DFT-r2SCAN predicts that RhSn₂ [Cmce] (uniaxially strained by -2% along [100]) has a maximum first-shell Rh–neighbour separation r_max of 2.866 angstrom and an average lateral strain of 0.571 %.